{"formula": "In2Ga2PSb3", "sg": "P3m1, no. 156", "xc": "r2SCAN", "lowest optical phonon at the zone centre (negative if imaginary) [cm⁻¹]": 29.47}
{"formula": "NOCl", "sg": "P2_1/c, no. 14", "xc": "rVV10", "lowest optical phonon at the zone centre (negative if imaginary) [cm⁻¹]": 35.12}
{"formula": "Sc2GeSe", "sg": "R-3m, no. 166", "case": "under +2.25% shear between [0001] and [1-100]", "xc": "PBEsol", "lowest optical phonon at the zone centre (negative if imaginary) [cm⁻¹]": 149.3}
{"formula": "Cd2MgZn3O6", "sg": "P1, no. 1", "xc": "PBEsol", "lowest optical phonon at the zone centre (negative if imaginary) [cm⁻¹]": 65.23}
{"formula": "AlSCl", "sg": "P3m1, no. 156", "case": "ε = +1.5% along [1-100], all other strain components zero", "xc": "PET-OMAD-S+D3(BJ) (machine-learned potential)", "lowest optical phonon at the zone centre (negative if imaginary) [cm⁻¹]": 65.88}
{"formula": "TaMoRuPt", "sg": "Pmmm", "xc": "PBEsol", "lowest optical phonon at the zone centre (negative if imaginary) [cm⁻¹]": 116.0, "electron-phonon coupling constant λ": 0.499, "electrons' mean free path at 300 K [nm]": 7.021}
{"formula": "NaIrS2", "sg": "R-3m, no. 166", "xc": "r²SCAN+D3(BJ)-ATM", "lowest optical phonon at the zone centre (negative if imaginary) [cm⁻¹]": 133.7, "mean electronic relative permittivity": 8.567, "long-wavelength refractive index (mean over directions)": 2.927}
{"formula": "MgNi2Al", "sg": "P4/mmm", "case": "+2.25% uniaxial strain along [110]", "xc": "MACE-MPA-0 (machine-learned potential)", "lowest optical phonon at the zone centre (negative if imaginary) [cm⁻¹]": 138.1}
{"formula": "PbSb2O6", "sg": "C2/m, no. 12", "xc": "MACE-MPA-0 (machine-learned potential)", "lowest optical phonon at the zone centre (negative if imaginary) [cm⁻¹]": 36.47}
{"formula": "ordered Sr0.75Ca0.25O", "sg": "Pm-3m, no. 221", "xc": "r2SCAN", "lowest optical phonon at the zone centre (negative if imaginary) [cm⁻¹]": 101.4}
{"formula": "Y3SeS2", "sg": "P-3m1", "xc": "PET-OMAD-S (machine-learned potential)", "lowest optical phonon at the zone centre (negative if imaginary) [cm⁻¹]": 113.7}
{"formula": "CsCuS", "sg": "Cmcm", "xc": "r2SCAN", "lowest optical phonon at the zone centre (negative if imaginary) [cm⁻¹]": 32.16}
{"formula": "Cd3MgS3Te", "sg": "P3m1", "xc": "PBEsol", "lowest optical phonon at the zone centre (negative if imaginary) [cm⁻¹]": 23.29}
{"formula": "Ga7P3As3Sb", "sg": "R3m, no. 160", "xc": "GFN1-xTB (tight binding)", "lowest optical phonon at the zone centre (negative if imaginary) [cm⁻¹]": 23.92}
{"formula": "Al4AsSb3", "sg": "P3m1", "case": "+3% uniaxial strain along [0001]", "xc": "r2SCAN", "lowest optical phonon at the zone centre (negative if imaginary) [cm⁻¹]": 45.94, "mean lattice thermal conductivity at 300 K [W/(m K)]": 34.70, "lattice thermal conductivity across the c axis at 300 K [W/(m K)]": 38.17, "lattice thermal conductivity along the c axis at 300 K [W/(m K)]": 27.75, "mean lattice thermal conductivity at 300 K with a single isotope of each element [W/(m K)]": 35.87}
{"formula": "BeZnCd4Se6", "sg": "Cm", "xc": "PBEsol", "lowest optical phonon at the zone centre (negative if imaginary) [cm⁻¹]": 39.61}
{"formula": "GaAlAsSb", "sg": "Pmc2_1, no. 26", "case": "+1% biaxial strain parallel to (100)", "xc": "PBEsol+D3(BJ)", "lowest optical phonon at the zone centre (negative if imaginary) [cm⁻¹]": 43.97}
{"formula": "M'-YTaO4", "case": "(010) plane strained biaxially by -1.5%, remaining dimensions unchanged", "xc": "r2SCAN", "lowest optical phonon at the zone centre (negative if imaginary) [cm⁻¹]": 125.9, "mean electronic relative permittivity": 4.327, "long-wavelength refractive index (mean over directions)": 2.080}
{"formula": "Cs2SiP2", "sg": "Ibam, no. 72", "xc": "r2SCAN", "lowest optical phonon at the zone centre (negative if imaginary) [cm⁻¹]": 37.99, "mean electronic relative permittivity": 5.096, "long-wavelength refractive index (mean over directions)": 2.257}
{"formula": "Hf2WSe4Te2", "sg": "P3m1, no. 156", "xc": "r²SCAN+rVV10", "lowest optical phonon at the zone centre (negative if imaginary) [cm⁻¹]": 18.78}
{"formula": "Ag2Ga2GeO6", "sg": "C2/m, no. 12", "case": "pressure: 9 GPa", "xc": "PBEsol", "lowest optical phonon at the zone centre (negative if imaginary) [cm⁻¹]": 50.73}
{"formula": "LaSnSbS6", "sg": "P312, no. 149", "xc": "MACE-MPA-0 (machine-learned potential)", "lowest optical phonon at the zone centre (negative if imaginary) [cm⁻¹]": 37.14}
{"formula": "CO2", "sg": "Ibam", "xc": "r2SCAN", "lowest optical phonon at the zone centre (negative if imaginary) [cm⁻¹]": -190.4, "mean electronic relative permittivity": 3.158, "long-wavelength refractive index (mean over directions)": 1.777, "experimental value": "CO2 (cubic): refractive index 1.4 (at 589 nm, solid CO2)"}
{"formula": "TiV5Sn2", "sg": "P-4m2, no. 115", "xc": "PBEsol", "lowest optical phonon at the zone centre (negative if imaginary) [cm⁻¹]": 80.00}